DFT results

Task: estimate the r2SCAN result for SrMgPd2Ga in I-4m2.
Answer: plasma frequency 5.28 eV, rms Fermi velocity 7.31 ×10⁵ m/s, resistivity times mean free path 13.9 ×10⁻¹⁶ Ω m², lowest plasma frequency 4.53 eV, highest plasma frequency 5.62 eV and resistivity times mean free path along best axis 12.1 ×10⁻¹⁶ Ω m²

Q: What does r2SCAN give for BaLa2PtO5 in P4/mbm?
A: The quadrupole coupling size (La) is 42.3 MHz and the highest NQR line (La) is 8.99 MHz.

Q: What does r2SCAN give for Ga2Cu2Hf in P4/nmm, no. 129?
A: The resistivity times mean free path along worst axis is 14.7 ×10⁻¹⁶ Ω m².

Q: What does r2SCAN give for Pt6Rh2Ru in C2/m, no. 12?
A: The largest spin moment within a sphere is 1.01 μB.